Computed values

Within r2SCAN meta-GGA, AlAu2La2 in C2/m is found to have an elastic tensor component C44 of 17.9 GPa, an elastic tensor component C55 of 18.0 GPa, an elastic tensor component C66 of 15.6 GPa, an elastic tensor component C15 of -4.1 GPa, an elastic tensor component C25 of 1.9 GPa and an elastic tensor component C35 of -5.3 GPa.
Within r2SCAN meta-GGA, MnNi9Sb2 in P4/mmm is found to have a N(E_F) with SOC of 0.50 per eV per atom.
NiYP in P-6m2 was studied in r2SCAN meta-GGA, where its interband contribution to ε_2 at 3 eV equals 4.9 and its interband contribution to ε_2 at 5 eV equals 9.0.
Within r2SCAN meta-GGA, AgSF in P-1 is found to have a shear modulus of elasticity of 9.6 GPa, an elastic modulus of 27.1 GPa, a transverse contraction ratio of 0.41, a density of 5.15 g/cc, a modulus of hydrostatic compression of 30.6 GPa and an A^U of 13.
Within r2SCAN meta-GGA, AgMgY in Pnma is found to have a width of the energy range where the principal components of Re ε differ in sign of 0.00 eV and an avg. Im ε_inter for λ from 800 to 2500 nm of 50.
MnCa2As2 in Cmc21 was studied in r2SCAN meta-GGA, where its elastic tensor component C11 equals 104 GPa, its elastic tensor component C12 equals 37.1 GPa, its elastic tensor component C13 equals 32.7 GPa, its elastic tensor component C22 equals 84.9 GPa, its elastic tensor component C23 equals 34.0 GPa and its elastic tensor component C33 equals 68.7 GPa.
Within r2SCAN meta-GGA, RbNH2SO3 in Pbca is found to have a mean Bader atomic volume of rubidium of 25.8 Å³, a mean Bader atomic volume of nitrogen of 16.3 Å³, a mean Bader atomic volume of hydrogen of 3.0 Å³, a mean Bader atomic volume of sulfur of 4.0 Å³ and a mean Bader atomic volume of oxygen of 17.4 Å³.
CuIrSc3 in Cmcm was studied in r2SCAN meta-GGA, where its ΔH_f equals -0.58 eV per atom.
AlBiO3 in R3m was studied in r2SCAN meta-GGA, where its electron effective mass in the ab plane equals 0.32 m0 and its electron effective mass along the c axis equals 0.38 m0.
Ba3Se2S in Immm was studied in r2SCAN+rVV10 shifted to the HSE06 gap, where its static index of refraction (electronic only) equals 2.16, its ε_∞ equals 4.66, its refractive index n (λ = 589 nm) equals 2.28, its birefringence Δn at long wavelengths equals 0.001, its birefringence at a wavelength of 589 nm equals 0.002 and its V-number equals 12.
BaNaP in P-62m was studied in GW (G0W0@r2SCAN), where its calculated direct band gap equals 1.81 eV, its QP weight at the VBM equals 0.74, its Z_CBM equals 0.78, its calculated band gap in the presence of spin-orbit coupling equals 1.81 eV and its calculated min. direct gap (incl. SOC) equals 1.81 eV.
Within r2SCAN meta-GGA, Sn2Al2S5 in Pna21 is found to have an average QTAIM charge of Al of 2.34 e, an average QTAIM charge of Sn of 1.08 e and an average QTAIM charge of S of -1.37 e.